cubic HgTe (space group F-43m, No. 216) was studied in DFT-LDA (remark: doubtful), where its longitudinal sound speed in the polycrystalline material equals 2.788 km s⁻¹, its transverse acoustic velocity v_T in polycrystalline form equals 1.221 km s⁻¹ and its Debye characteristic temperature from elastic data equals 127.7 K. Measurements on it find a longitudinal speed of sound of 2.76 km/s (298 K) and a Debye temperature of 142 K (sphalerite, 0 K). A sheet of Al2SeS (space group R3m) (1 layer) was studied in HSE06+D3(BJ), where its computed lowest direct bandgap equals 3.524 eV. Within GGA-PBE, tetragonal BaPbSn2O6(100) (space group I-42m, No. 121) (8.8 Å thick layer) is found to have a conduction band minimum below the vacuum level of 4.71 eV. Within revPBE, α-CsCl(110) (space group Pm-3m, No. 221) (8.6 Å thick layer) is found to have a conduction band minimum below the vacuum level of 0.95 eV. Within HSE, oxygen-site phosphorus in a sheet of H2CdO2 (25% P substitution) (remark: doubtful: the step to a band edge, which was taken from another method's bands, may not hold here) is found to have a work function φ of 2.70 eV. A neutral missing germanium atom in trigonal GeSi2 (space group P-3m1, No. 164) (-1.2% equibiaxial strain in (0001) ∥ cubic {111}, supercell size: 54 atoms) was studied in GGA-PBEsol, where its average outward displacement of the defect's nearest neighbors equals -0.319 Å and its maximum host-atom displacement equals 0.431 Å. Within GGA-PBE, monoclinic PtNiGeSi (space group P21/m, No. 11) is found to have a V/N of 14.6 A^3/atom. Within GGA-PBEsol, orthorhombic ordered W0.5Mo0.5(010) (space group Pmm2, No. 25) (11.1 Å thick layer) is found to have a ⟨d_NN⟩ of 2.659 Å, a distance between the top and bottom atomic planes of the slab of 8.743 Å and a smallest interatomic separation of 2.638 Å. monoclinic SnGeBi4Te8 (space group Cm, No. 8) was studied in rSCAN, where its computed bandgap energy equals 0.19 eV. A neutral Cd vacancy in CdHgSSe (space group P3m1) (36-atom cell, from the pure elements) was studied in GGA-PBE, where its defect formation enthalpy ΔH_f equals 3.08 eV. Within PBE+D3(BJ), trigonal GeSe2 (space group P-3m1, No. 164) is found to have a V/N of 22.2 A^3/atom. orthorhombic Cs2PdHgI3Cl3 (space group Fmm2, No. 42) was studied in PW91, where its formation energy per atom equals -1.20 eV per atom.